Computed values

[HSE06 on r2SCAN geometries] amorphous InGaZnO4, O atom (bonded to 1 Ga and 3 Zn; 3.14 Å from the defect) at interstitial H (charge +1; as a hydroxyl; nearest metals Ga at 2.5 Å, Ga at 2.6 Å, In at 2.6 Å, Ga at 2.9 Å and Zn at 3.1 Å) (remark: such values missed their lab check; a learned potential made the glass): ¹⁷O NMR quadrupolar coupling parameter C_Q = 3.44 MHz